Calculated properties

When V_O defect in amorphous InGaZnO4 with a low density of 4.75 g/cm³ (simulation cell of 168 atoms, sample ID 4) is calculated with DD-PBE0 + transition-state theory with r2SCAN prefactors (remark: a learned potential made the glass; not checked against measurements; corrected for the glass's own relaxation), the Ea of defect diffusion in charge state +2, 100–400 °C is 1.56 eV and the log D0 (base 10, D0 in cm²/s) from the Arrhenius relation D = D0 exp(-Ea/kT), q = +2, 100 to 400 °C is -1.1. We ran r2SCAN + transition-state theory on H interstitial in amorphous In-Ga-O (In:Ga = 1:1) (simulation cell of 180 atoms, sample ID 4) (remark: a learned potential made the glass; the activation energy is too high, to judge by measurements) and found that its Ea of defect diffusion in charge state +1, 100–400 °C is 1.21 eV and its log D0 (base 10, D0 in cm²/s) from the Arrhenius relation D = D0 exp(-Ea/kT), q = +1, 100 to 400 °C is -1.6. We ran HISS + transition-state theory with r2SCAN prefactors on H interstitial in amorphous In-Zn-O (In:Zn = 5:1) (simulation cell of 174 atoms, sample ID 3) (remark: a learned potential made the glass; the activation energy is too high, to judge by measurements; corrected for the glass's own relaxation) and found that its Ea of defect diffusion in charge state +1, 100–400 °C is 1.14 eV and its log D0 (base 10, D0 in cm²/s) from the Arrhenius relation D = D0 exp(-Ea/kT), q = +1, 100 to 400 °C is -1.3. We ran DD-PBE0 + transition-state theory with r2SCAN prefactors on H at an interstitial site in amorphous In-Ga-Zn oxide (In:Ga:Zn = 3:2:1 at. ratio) (simulation cell of 174 atoms, sample ID 8) (remark: a learned potential made the glass; the activation energy is too high, to judge by measurements) and found that its Ea of defect diffusion in charge state +1, 100–400 °C is 1.01 eV and its log D0 (base 10, D0 in cm²/s) from the Arrhenius relation D = D0 exp(-Ea/kT), q = +1, 100 to 400 °C is -2.0. When an O vacancy in amorphous In-Ga-Zn oxide (In:Ga:Zn = 2:3:1) (174-atom sample no. 8) is calculated with HSE06 + transition-state theory with r2SCAN prefactors (remark: a learned potential made the glass; not checked against measurements; corrected for the glass's own relaxation), the Ea of defect diffusion in charge state +2, 100–400 °C is 1.08 eV and the log D0 (base 10, D0 in cm²/s) from the Arrhenius relation D = D0 exp(-Ea/kT), q = +2, 100 to 400 °C is -2.1. When an O vacancy in amorphous In-Ga-Zn oxide (In:Ga:Zn = 1:3:2) (168-atom sample no. 6) is calculated with r2SCAN + transition-state theory (remark: a learned potential made the glass; not checked against measurements), the Ea of defect diffusion in charge state +2, 100–400 °C is 1.72 eV and the log D0 (base 10, D0 in cm²/s) from the Arrhenius relation D = D0 exp(-Ea/kT), q = +2, 100 to 400 °C is -2.9. When interstitial H in amorphous In-Ga-Zn oxide (In:Ga:Zn = 2:1:1) (mean over samples) is calculated with HSE06 + transition-state theory with r2SCAN prefactors (remark: a learned potential made the glass; the activation energy is too high, to judge by measurements), the Ea of defect diffusion in charge state +1, 100–400 °C is 1.28 eV. When interstitial H in amorphous In-Ga-Zn oxide (In:Ga:Zn = 1:3:6) (154-atom sample no. 1) is calculated with r2SCAN + transition-state theory (remark: a learned potential made the glass; the activation energy is too high, to judge by measurements), the Ea of defect diffusion in charge state +1, 100–400 °C is 1.18 eV and the log D0 (base 10, D0 in cm²/s) from the Arrhenius relation D = D0 exp(-Ea/kT), q = +1, 100 to 400 °C is -1.2. When H at an interstitial site in amorphous In-Ga-Zn oxide (In:Ga:Zn = 1:1:4 at. ratio) (simulation cell of 156 atoms, sample ID 4) is calculated with DD-PBE0 + transition-state theory with r2SCAN prefactors (remark: a learned potential made the glass; the activation energy is too high, to judge by measurements), the Ea of defect diffusion in charge state +1, 100–400 °C is 1.07 eV and the log D0 (base 10, D0 in cm²/s) from the Arrhenius relation D = D0 exp(-Ea/kT), q = +1, 100 to 400 °C is -1.2. We ran HISS + transition-state theory with r2SCAN prefactors on an O vacancy in amorphous In-Ga oxide (In:Ga = 2:1) (180-atom sample no. 7) (remark: a learned potential made the glass; not checked against measurements; corrected for the glass's own relaxation) and found that its Ea of defect diffusion in charge state +2, 100–400 °C is 1.80 eV and its log D0 (base 10, D0 in cm²/s) from the Arrhenius relation D = D0 exp(-Ea/kT), q = +2, 100 to 400 °C is -0.2. When an O vacancy in amorphous In-Ga oxide (In:Ga = 3:1) (180-atom sample no. 1) is calculated with r2SCAN + transition-state theory (remark: a learned potential made the glass; not checked against measurements), the Ea of defect diffusion in charge state +2, 100–400 °C is 1.38 eV and the log D0 (base 10, D0 in cm²/s) from the Arrhenius relation D = D0 exp(-Ea/kT), q = +2, 100 to 400 °C is -0.9.